According to HSEsol, Ruddlesden-Popper Sr3Fe2O6 in I4/mmm (remark: not the ground state) has a maximum local spin moment of 3.989 μ_B. At the MS1 level, a free-standing 2D crystal of CuF3 shows a maximum local spin moment of 1.174 μ_B. According to HSE06, the (11-20) facet of CoSrSeO6 in P312 (film 7.3 angstroms in thickness) has a maximum local spin moment of 2.034 μ_B. According to PBEsol, a (010) film of NiYb (about 10 Å thick, with Pt for the outermost Ni) has a maximum local spin moment of 0.180 μ_B. At the HSE12s level, MoNb2TaS8 in P-6m2 shows a maximum local spin moment of 0.600 μ_B. According to SCAN+rVV10, TaMoSe2Te2 in P3m1 (remark: doubtful) has a maximum local spin moment of 0.563 μ_B. At the rMS-RPBEl level, the (111) facet of Fe in Fm-3m (film 5.9 angstroms in thickness) (remark: doubtful) shows a maximum local spin moment of 2.834 μ_B. At the PBEsol level, DyBiV2O8 in I-4m2 shows a maximum local spin moment of 4.869 μ_B and a ΔH_mix relative to DyVO4 (I41/amd) and BiVO4 (I41/amd) of 4.316 meV/atom. According to LAK, MnMg2I3Br3 in P1 has a maximum local spin moment of 4.494 μ_B. At the PBEsol level, FeLa3O6 in Cmc2_1 shows a maximum local spin moment of 3.740 μ_B. At the LDA level, Zn2Cr3AlSe8 in R-3m shows a maximum local spin moment of 3.293 μ_B. At the HSEsol level, Fe2NbTe3 in P2_1/m shows a maximum local spin moment of 3.134 μ_B. According to r2SCAN, vanadium on the Mn site in CoIr2Mn in P4/mmm (1 of 8 replaced) (remark: doubtful) has a maximum local spin moment of 3.594 μ_B. According to r²SCAN+rVV10, V_Ga^0 (site 2 of 3) in Al3Ga3InP7 in R3m (42-site supercell) has a maximum local spin moment of 0.386 μ_B. At the r²SCAN+D3(BJ)-ATM level, Bi substituting for Ag in delafossite AgInO2 in R-3m (1 in 7) (remark: doubtful: differences from other cells or methods may come from unequal k-meshes, smearings or other settings) shows a maximum local spin moment of 0.274 μ_B. According to r²SCAN+rVV10, Ni4Ac8Mg4O23N in P4mm has a maximum local spin moment of 0.612 μ_B.